Compound  Symmetry  System  Functional  Remark  Result
monoclinic hafnium oxide  P2_1/c  Sr(Hf)-Ti(Hf) complex, charge -1, spin 1/2, about C1 symmetry, nucleus: Hf with 7 O at 1.98 to 2.31 Å, 2.2 Å from the atom with the most spin  DD-PBE0 on HSE06 geometries  this charge is never the stable one; the isotropic part lacks core polarization  isotropic component of the ¹⁷⁷Hf hyperfine tensor -19.1 MHz; ¹⁷⁷Hf anisotropic hyperfine parameter b (A∥ = a + 2b) 0.64 MHz
Ge(100)-(2×1), with one H on each dimer atom  -  band of the antisymmetric deformation of CH3 bonded to N (mixed with the antisymmetric deformation of CH3 bonded to C; 2 modes per cell) at the reacting site after the step Ge-H* + Hf(NEtMe)4 → Ge-NEtMe* + HfH(NEtMe)3, 1.3 nm² cell  DFT-PBEsol  not checked against measurements; the product may have lower forms; rough, from few k-points  IR intensity per cell summed over both in-plane directions 63 km/mol
the reaction (CH3)2NNH2* → N(CH3)2* + NH2* on Rh(111) precovered with 1.9 (EtCp) per nm²  -  1.57 nm² cell  harmonic transition-state theory on optB88-vdW//rev-vdW-DF2  the same calculation in rev-vdW-DF2 missed its lab check on clean surfaces' barriers; may be too fast, as any rise to the separated fragments isn't counted  log₁₀ of the forward rate constant k_f (s⁻¹) at 200 °C 11.2; log₁₀ of the forward rate constant k_f (s⁻¹) at 300 °C 11.5; log₁₀ of the forward rate constant k_f (s⁻¹) at 400 °C 11.8
amorphous InGaZnO4 quenched at 3 K/ps  -  nearest metal to an H on metal at interstitial H (charge -1)  HSE06 ΔSCF on r2SCAN geometries  not checked against measurements; a learned potential made the glass; some sites include a lasting rearrangement of the glass; most sites probably have a lower form  1-sigma scatter of the Ga 2p core-electron binding energy shift (ΔCEBE) across 7 sites where the atom concerned is gallium 0.12 eV; 1-sigma scatter of the Zn 2p core-electron binding energy shift (ΔCEBE) across 16 sites where the atom concerned is zinc 0.23 eV
cubic nickel disilicide (NiSi2)  Fm-3m  Ga impurity, chemical-potential range limited by precipitation of the pure elements or by vacancies forming spontaneously, without other compounds as competing phases  DFT-r2SCAN  not checked against measurements  equilibrium activation energy for diffusion by the interstitial mechanism, relative to its most stable site (Ni-rich limit) 6.24 eV; equilibrium activation energy for diffusion by the interstitial mechanism, relative to its most stable site (Si-rich limit) 6.07 eV
Mo(110)/a-Al2O3/Mo(110) stack with 6.2 extra O atoms per nm²  -  O atom (bonded to 3 Al at 1.76 to 1.94 Å; 2.7 Å from the defect's centre; 3.6 Å into the amorphous Al2O3 from the electrode's outer plane) at interstitial Cl (2.2 Å into the amorphous Al2O3 from the electrode's outer plane) in a stack  r2SCAN ΔSCF  atoms' shifts narrowly missed their lab check; one small model of the interface; the stack has a lower, rebuilt form; includes a wider rearrangement of the stack  XPS binding-energy shift of O 1s from the same atom's defect-free value -0.89 eV
reaction TiCp2* → Ti(Cp)* + (Cp)* on Si-terminated C49-TiSi2(021) (axes a < c < b)  -  -  harmonic transition-state theory on RPBE//rev-vdW-DF2  the surface itself rearranges  log₁₀ of the forward rate constant k_f (s⁻¹) at 200 °C 8.1; log₁₀ of the forward rate constant k_f (s⁻¹) at 300 °C 9.1; log₁₀ of the forward rate constant k_f (s⁻¹) at 400 °C 9.9
reaction SiH3Cl* → SiH2Cl* + H* on Si-terminated MnP-type RhSi(011) (axes b < a < c) precovered with 4.4 PF3 per nm²  -  surface cell area 1.58 nm²  rev-vdW-DF2  this method missed its lab check on clean surfaces' barriers  reverse activation energy relative to the separately adsorbed products 0.66 eV
amorphous oxide of In and Ga in the atomic ratio 2:1  -  In atom (bonded to 5 O; 3.22 Å from the defect) at an O vacancy (charge 0; the missing O was bonded to 3 In; nearest metals In at 1.7 Å, In at 2.0 Å, In at 2.2 Å, In at 3.2 Å and In at 3.3 Å)  LAK on r2SCAN geometries  such values missed their lab check, which had only other elements; a learned potential made the glass  indium-115 quadrupolar coupling C_Q 398 MHz
homogeneous gas-phase protolytic reaction between SiH3Br and H2 producing SiH4 and HBr  -  -  PBE0-D3(BJ)//ωB97X-D3(BJ)  -  heat of reaction ΔH at 298 K 71.9 kJ mol⁻¹
cubic indium arsenide (InAs)  F-43m  [210] tensile deformation with full transverse and shear relaxation  DFT-r2SCAN  -  ΔV/V_0 at 1% tensile strain 0.4 %; ΔV/V_0 at 2.5% tensile strain 0.9 %; ΔV/V_0 at 5% tensile strain 1.9 %; ΔV/V_0 at 7.5% tensile strain 2.8 %; ΔV/V_0 at 10% tensile strain 3.7 %; ΔV/V_0 at 12.5% tensile strain 4.5 %
formation of HCl and GeH2(OH)(OGeH3) from HOCl and GeH2(OH)(GeH3) in aqueous solution  -  1 mol dm⁻³ in pure water, undissociated forms, no explicit solvent  PBE0-D3(BJ)/SMD//B3LYP-D4  checked against only a few measurements  ΔG at 25 °C -270.7 kJ mol⁻¹
beta-silicon nitride  -  Os(Si), charge +1, spin 1/2, about Cs symmetry, nucleus: Os with 4 N at 1.84 to 1.96 Å, part of the defect and with the most spin  DFT-HSE06  transition-metal guests' couplings missed their lab check; much of the isotropic part may be the PAW potential's error; the PAW potential made test molecules' isotropic parts too large; the orbital term is left out, and may be large; the isotropic part lacks core polarization; in a test radical the isotropic part was over 25% off the all-electron value  isotropic hyperfine parameter a of ¹⁸⁹Os -273 MHz
wurtzite AlN  P63mc  Hf on Al's site next to interstitial H, charge 0, Cs symmetry  PBEsol at r2SCAN's lattice  -  average H–Al bond length over 2 bonds to the defect H 1.820 Å
amorphous oxide of In and Ga in the atomic ratio 1:5  -  Ga atom (bonded to 4 O; 3.95 Å from the defect) at an O vacancy (charge +2; the missing O was bonded to 1 In and 2 Ga; nearest metals Ga at 1.7 Å, Ga at 2.3 Å, In at 2.5 Å, Ga at 3.0 Å and Ga at 3.2 Å)  DFT-r2SCAN  such values missed their lab check; a learned potential made the glass  quadrupole interaction constant C_Q of the ⁷¹Ga nucleus 9.3 MHz; quadrupole asymmetry parameter η 0.78
uncovered (111) face of iridium  -  surface Ir atom (bonded to H and 9 Ir, and to N of the adsorbate; 0.3 Å above the adsorbate-free surface's top heavy atom) beside the adsorbed product of the step NH2* → NH* + H* (earlier: NH2 is adsorbed alone), coverage 0.98 × 10¹⁴ cm⁻²  r2SCAN on r2SCAN+rVV10 geometries  the product may have lower forms  ground-state QTAIM charge of Ir 0.17 e; Bader charge of Ir with the core hole (hole charge included) -0.01 e
HCl-assisted H2O2 oxidation of the Si–H bond in Si(SiH3)2F-H in water (Si cluster model)  -  +3 explicit H2O, [preassociated etchant] = 1 M, stepwise oxidation  ωB97M-V/SMD//B3LYP-D4  this method missed its lab check; the change with temperature is unreliable  activation free energy at 80 °C (largest rise from the reactants or any earlier minimum) 124.8 kJ mol⁻¹; lg(k/s⁻¹) per bond from Eyring theory at 80 °C and c(preassociated etchant) = 1 mol/L -5.6
Co  P63/mmc  step along [0001] on the (10-10) surface, unreconstructed, terrace ending in a close pair of planes, one layer high, from the vicinal (4-1-30) surface with terraces 8.6 Å wide, second lowest-energy edge termination in PBEsol, whose least coordinated atom is Co with 5 neighbours  RPBE on rescaled PBEsol geometries  such dipoles came out smaller than the few measured ones  step dipole moment per repeat unit (positive when it reduces the work function) 0.319 D
Fe_n cluster (n = 3) on a 4H-SiC(0001) slab with all top Si atoms singly H-terminated  -  lowest-energy motif found, surface reactions not excluded  DFT-PBEsol  the same calculation in r2SCAN+rVV10 missed its lab check; it reacts with the surface, and a lower structure may well be missing  energy released per atom when isolated adatoms aggregate into the cluster (positive if exothermic) 0.63 eV; E_f/atom, referenced to the bulk metal 2.03 eV; binding energy per atom relative to free atoms (positive = bound) 3.63 eV
amorphous mixed oxide of indium, gallium and zinc in the atomic proportions 1:4:1  -  Zn atom (bonded to 3 O; to 4 O without the defect; 3.38 Å from the defect) at an O vacancy holding one H (charge +1; as H on metal; the missing O was bonded to 1 In and 2 Ga; nearest metals Ga at 2.0 Å, In at 2.1 Å, Ga at 2.2 Å, Ga at 3.1 Å and In at 3.6 Å)  DFT-r2SCAN  such values missed their lab check; a learned potential made the glass  ⁶⁷Zn quadrupolar coupling constant C_Q 45.8 MHz; quadrupole asymmetry parameter η 0.78
bilayer of GaSe-type GaInS2 (S-Ga-In-S from the bottom) on SnS2 in AbC AbbA stacking  -  anion positions in capital letters, lowest plane first, strained to remove the lattice mismatch  optB86b-vdW  not checked against measurements  valence-band maximum (VBM) vs. vacuum above the slab -6.654 eV; CBM vs. vacuum (top surface) -5.744 eV
gas-phase dissociative ionization e⁻ + Mn(iPr-amd)2 → Mn(iPr-amd)⁺ + iPr-amd + 2 e⁻  -  iPr-amd: N,N'-diisopropylacetamidinato  r2SCAN-D4//ωB97X-D3(BJ)  not checked against measurements  reaction threshold energy from thermochemistry at 0 K 9.72 eV
reaction Ni(tmeda)Cl2* → NiCl2* + tmeda* on Ni/Si-terminated NiSi(111) precovered with 3.9 I per nm²  -  1.54 nm² cell, tmeda: tetramethylethylenediamine  r2SCAN+rVV10//rev-vdW-DF2  the same calculation in rev-vdW-DF2 missed its lab check on clean surfaces' barriers; the path may rise further; only an estimate, as no saddle converged; may be bound too weakly, as this method favours another spin  intrinsic activation energy of the surface step, from the adsorbed reactant 0.36 eV
short-circuited Pt(111)/Hf0.5Zr0.5O2(111)/Pt(111) capacitor with the film in the ferroelectric Pca2_1 phase  -  6 cation planes thick, ordered alloy, fcc Pt strained to fit the film, abrupt single-domain model, polarization counted from cubic fluorite, with Nb in place of all the outermost cations and 1/2 O added for each outermost cation at its top interface, polarized away from the top interface  LDA on r2SCAN+rVV10 geometries  the same calculation in HSE06 missed its lab check; an electrode reconstructed  electron barrier height for polarization directed away from the interface 1.68 eV; n-type SBH (polarization into the interface) 2.06 eV; depth of the valence-band maximum below the electrode Fermi level (P away from the interface) 2.26 eV; E_F − E_V at the interface that the polarisation points towards 1.87 eV
*CH3OH → *CH3O + *H on CO*-precovered Mo(110), 12.5 CO* nm⁻²  -  surface cell area 1.12 nm²  harmonic transition-state theory on rev-vdW-DF2  this method missed its lab check on clean surfaces' barriers  log₁₀ of the forward rate constant k_f (s⁻¹) at 200 °C 8.4; log₁₀ of the forward rate constant k_f (s⁻¹) at 300 °C 9.1; log₁₀ of the forward rate constant k_f (s⁻¹) at 400 °C 9.6; base-10 logarithm of the per-site reverse rate constant in s⁻¹ at 300 °C and unit coverages 0.5
amorphous In-Ga-Zn oxide (In:Ga:Zn = 1:1:2)  -  Ga atom (bonded to 4 O; 3.70 Å from the defect) at an O vacancy holding two H (charge 0; as two H on metals; the missing O was bonded to 2 In and 2 Zn; nearest metals Zn at 1.8 Å, In at 2.2 Å, In at 2.4 Å, Zn at 2.6 Å and Ga at 3.3 Å)  DFT-r2SCAN  not checked against measurements; a learned potential made the glass; with the core hole its sign may differ  Ga 1s binding energy shift in the initial-state approximation, relative to the Ga mean in the pristine film 0.31 eV; Ga 1s binding energy shift in the initial-state approximation, relative to the same atom without the defect -0.09 eV
amorphous Al2O3 on amorphous InGaZn4O7  -  O atom (bonded to 1 Al at 1.72 Å and 2 Zn at 1.89 to 1.90 Å; bonded to the added Zn; 0.3 Å into the amorphous InGaZn4O7 from the interface) at Zn on Al's site (charge -1; 0.2 Å into the amorphous InGaZn4O7 from the interface) in a stack  HSE06 ΔSCF  atoms' shifts narrowly missed their lab check; one small model of the interface  XPS binding-energy shift of O 1s from the same atom's defect-free value -0.99 eV
H at an interstitial site of a-InGaSnZnO (In:Ga:Sn:Zn = 2:1:1:2)  -  mean across sites  DD-PBE0  a learned potential made the glass; not checked against measurements; some of its traps are shallow in r2SCAN, and may ionise in a larger cell  (1+/1−) defect level below the bottom of the conduction band -0.53 eV; depth of the ε(+1/-1) transition level below the CBM, after any downhill hop at each charge -0.54 eV
initially clean GaAs(110) after adsorption of 13.3 Cl atoms per nm²  -  1.35 nm² surface cell  RPBE//r2SCAN+rVV10  a rebuilt layer, which a real surface needn't reach; r2SCAN+rVV10 missed its lab check on level shifts  vacuum-level shift ΔE_vac from the unmodified surface, with the slab-interior potential as reference 1.48 eV
amorphous SiO2 surface with OH at an areal density of 4.1 nm⁻²  -  C atom (in C2H8NSi; bonded to 3 H and N; one of 2 alike) of the adsorbed product of the step O-SiH(NMe2)2* → O-SiH2(NMe2)* + MeN=CH2 (earlier: SiH(NMe2)3 binds at O-H and loses NMe2 as HNMe2), coverage 0.69 × 10¹⁴ cm⁻²  PBEsol ΔSCF on r2SCAN+rVV10 geometries  not checked against measurements; one small patch, and a learned potential made the glass; the surface is metastable, as it has a lower form; the product may have lower forms  chemical shift ΔE_b of the C 1s core level relative to C with 3 H and one N as bonded neighbours in an isolated HSi(NMe2)3 molecule 0.21 eV
amorphous mixed oxide of indium, gallium and zinc in the atomic proportions 5:1:6  -  O atom (neighbours Zn at 1.98 Å (which has 5 O), In at 2.01 Å (4 O), In at 2.04 Å (4 O); 3.12 Å from the defect) at an O vacancy holding one H (charge +1; as H on metal; the missing O was bonded to 2 In and 1 Ga; nearest metals Ga at 1.8 Å, In at 2.5 Å, In at 2.5 Å, Zn at 3.2 Å and In at 3.6 Å)  HSE06 on r2SCAN geometries  such values missed their lab check; a learned potential made the glass  C_Q(¹⁷O) 6.71 MHz; quadrupole asymmetry parameter η 0.42
gaseous MoCl4(NCMe)  -  name: (acetonitrile)tetrachloromolybdenum  G0W0@ωB97X-D3(BJ)//ωB97X-D3(BJ)  not checked against measurements  ionization energy of occupied level 19, counted from the highest, degenerate levels grouped 24.5 eV; ionization energy of occupied level 20, counted from the highest, degenerate levels grouped 26.3 eV; ionization energy of occupied level 21, counted from the highest, degenerate levels grouped 30.5 eV